First-principles data

compound, space group, theory, remark, result, experimental value
K2BeS2, P21/c, r²SCAN, -, net moment 0.0 μB/atom, -
RbMnTe2, I-4m2, GGA-PBE, -, calculated band gap 0.0 eV, -
CoGeF8, P-43m, r2SCAN+U, the magnetic order is undecided, net moment 0.5 μB/atom, -
YbHf3O7, Cmcm, r2SCANh, -, net moment 0.0 μB/atom, -
Li4BeO3, P-1, GGA-PBE, -, energy of formation -2.0 eV/atom, -
LaNiGeH, I41md, GGA-PBE, -, energy of formation -0.6 eV/atom, -
PbBiFeTiO6, Imm2, r2SCAN+U, -, net moment 0.0 μB/atom, -
HfZrO2S2, P21, r2SCAN+rVV10, -, volume 15 Å³/atom, -
Pb(OH)Cl, P63mc, HSE06, -, calculated band gap 4.2 eV, -
ReNF, P21/c, r²SCAN, -, volume 11 Å³/atom, -
Ni3Si, Pm-3m, r²SCAN, -, density 8.15 g/cm³; cohesive energy 5.09 eV/atom; states at Fermi level 0.51 per eV per atom, density 7.9 g/cm³ (cubic)
VCr2SiB4, Pmmm, GGA-PBE, -, volume 9 Å³/atom, -
BaMg2Mo3O12, P63/m, r2SCAN+U, -, calculated least direct gap 4.63 eV, -
Li3BiF6, P63/m, HSEsol, -, calculated least direct gap 6.74 eV; calculated band gap with spin-orbit coupling 5.18 eV; density 4.78 g/cm³; energy above competing phases 65 meV/atom, -
SbCl2F3, Cm, r2SCAN+D4, -, calculated least direct gap 3.13 eV, -
RbCr2F6, P4mm, r2SCAN+U, -, density 3.68 g/cm³; energy above competing phases 53 meV/atom, -